First-principles data

- KAgO (space group I4/mmm): HSE06 hybrid DFT electronic part of the relative permittivity (εel) 3.34, refr. index 1.83, birefringence Δn 0.195, below-gap reflectance 0.086, optical polarizability 6.89 Å³ per formula unit
- RuOCl2 (space group Immm): HSE06 hybrid DFT electronic part of the relative permittivity (εel) 12.7, refr. index 3.56, birefringence Δn 3.278, below-gap reflectance 0.315, optical polarizability 13.8 Å³ per formula unit